Simulation summary

Within r2SCAN+U, α-manganese(III) oxide hydroxide (at 600 K) is found to have a frequency below which phonons contribute 50% of κL of 107 cm⁻¹ and a frequency below which phonons contribute 90% of κL of 263 cm⁻¹.
tetragonal AgZn2AlTe4 in I-42m was studied in r2SCAN+rVV10, where its heat capacity per unit mass at constant volume and 298 K equals 0.245 kJ/(kg K).
monoclinic Ca2AsPO7 in Cm was studied in r2SCAN meta-GGA (remark: signs depend on the cell's orientation), where its piezoelectric coefficient e31 equals -0.19 C/m2, its piezoelectric coefficient e32 equals -0.06 C/m2, its piezoelectric coefficient e33 equals -0.19 C/m2 and its piezoelectric coefficient e35 equals 0.02 C/m2.
Within r2SCAN+U, trigonal InCrTeO6 in P-31c (at 300 K) is found to have a frequency ω at which the normalized cumulative κL of 100 nm grains reaches 50% of 101 cm⁻¹ and a frequency ω at which the normalized cumulative κL of 100 nm grains reaches 90% of 254 cm⁻¹.
Within HSE06 hybrid DFT, negative charge carriers (e⁻) in tetragonal NdIrSi3 in I4mm is found to have a Seebeck coefficient α for a doping density of 1e+18/cm³ at 900 K of 8 uV/K, a Seebeck coefficient α for a doping density of 1e+19/cm³ at 900 K of 8 uV/K, a Seebeck coefficient α for a doping density of 1e+20/cm³ at 900 K of 8 uV/K and a Seebeck coefficient α for a doping density of 1e+21/cm³ at 900 K of 7 uV/K.
monoclinic AgCu2PdF8 in C2/m was studied in r2SCAN meta-GGA, where its averaged Ag self-IFC equals 146 N/m, its averaged Cu self-IFC equals 225 N/m, its averaged Pd self-IFC equals 268 N/m and its averaged F self-IFC equals 94 N/m.
Within r2SCAN meta-GGA, tetragonal Zr2Pd2GaSb in I-42d (at 600 K) is found to have a median mean free path of heat-carrying phonons of 33 nm, a median heat-carrier speed of 2.6 km/s and a median lifetime of the phonons responsible for heat conduction of 9.2 ps.
Ba2CdBr6 in P21/c was studied in r2SCAN+rVV10, where its mean vibrational wavenumber of the Ba sublattice equals 79 cm⁻¹, its mean vibrational wavenumber of the Cd sublattice equals 97 cm⁻¹ and its mean vibrational wavenumber of the Br sublattice equals 96 cm⁻¹.
Within r2SCAN with spin–orbit coupling, holes in Zr3Ni4Ge4 in Immm (remark: The undoped crystal's own electrons and holes change the coefficient by 10 μV/K or more up to 10²⁰ per cm³ at 300 K, up to 10²¹ at 600 K and up to 10²¹ at 900 K, and the second set's often at heavier doping and lower temperature too. Those values hang on the overlap, and on giving electrons and holes the same relaxation time. HSE06 gives these bands no gap) is found to have a Seebeck coefficient α for a doping density of 1e+18/cm³ at 600 K of 16 uV/K, a Seebeck coefficient α for a doping density of 1e+19/cm³ at 600 K of 16 uV/K, a Seebeck coefficient α for a doping density of 1e+20/cm³ at 600 K of 17 uV/K and a Seebeck coefficient α for a doping density of 1e+21/cm³ at 600 K of 25 uV/K.
Within HSE06 with spin–orbit coupling, hole-type charge carriers in tetragonal CaAgSeF in P4/nmm is found to have a Seebeck coefficient α for a doping density of 1e+18/cm³ at 600 K of 686 uV/K, a Seebeck coefficient α for a doping density of 1e+19/cm³ at 600 K of 488 uV/K, a Seebeck coefficient α for a doping density of 1e+20/cm³ at 600 K of 297 uV/K and a Seebeck coefficient α for a doping density of 1e+21/cm³ at 600 K of 133 uV/K.
β-niobium hemicarbide in P-31m was studied in r2SCAN meta-GGA, where its enthalpy of formation equals -0.57 eV atom⁻¹. Experiment gives Nb2C (phase not stated) a formation enthalpy of -0.6419 eV/atom (298 K).
CdCrO4 in Cmcm was studied in r2SCAN meta-GGA, where its √⟨u_a²⟩ of O at 298 K equals 0.116 angstrom, its O rms displacement from equilibrium along b, ⟨u_b²⟩^(1/2), at 298 K equals 0.124 angstrom and its rms vibrational amplitude of oxygen in the c direction at 298 K equals 0.121 angstrom.